Simulation summary

DFT (PBEsol) gives a (110)-oriented Y2Sc2AlN5 surface [C2/m] (12.1 Å film) an ionization potential (IP) of 3.0 eV. SevenNet-l3i5 (machine-learned potential) gives V-phase Sc2AlSi2 a shear modulus (VRH average) of 45.70 GPa, a Hill Young's modulus EH of 118.0 GPa, an elastic modulus C11 of 135.6 GPa, an elastic modulus C12 of 79.06 GPa, an elastic modulus C13 of 63.14 GPa and an elastic modulus C33 of 167.5 GPa. r2SCAN meta-GGA gives a (001)-oriented UCuO4 surface [P21/c] (11.4 Å film) a calculated band gap of 0.0 eV. r2SCAN meta-GGA gives a (001)-oriented CaPtGe surface [P21/c] (7.0 Å film) a mean nearest-neighbor separation of 2.566 Å, a slab thickness between the outermost nuclei of 5.783 Å and a smallest interatomic separation of 2.375 Å. DFT (PBEsol) predicts that MoIr [Pmma] has a cell volume per atom of 15 A^3/atom. HISS gives neutral O at an interstitial site (O_i) in PtPd14Cu [Amm2] (48-atom cell) a mean density of states in a window of roughly ±0.4 eV centred on EF of 0.956 states/eV per atom. PET-OMAD-S (machine-learned potential) gives an Au-on-Cu substitution (Au_Cu) in SrNiCuSi [P-6m2] (1 in 8) an energy of substitution of -0.2 eV. DFT (PBEsol) predicts that MgCd2Zn3S6 [P31m] has a heat of formation of -0.8 eV/atom. HSE12s predicts that a neutral Sn-on-Pt antisite defect (Sn_Pt) (site 2 of 3) in Ca2MgPt4Sn3 [P-4m2] (30-atom cell) has a mean density of states in a window of roughly ±0.4 eV centred on EF of 0.390 states/eV per atom. DFT (PBEsol) predicts that InGaAlSb3 [Amm2] has a mean density of states in a window of roughly ±0.4 eV centred on EF of 0.342 states/eV per atom. HSE03 gives CaNi4Sn2 [I4/mcm] a mean density of states in a window of roughly ±0.4 eV centred on EF of 0.422 states/eV per atom. HSE06 hybrid DFT gives a (111)-oriented Rb2ReCl6 surface [Fm-3m] (23.0 Å film) (remark: not the ground state) an ionization potential (IP) of 6.5 eV.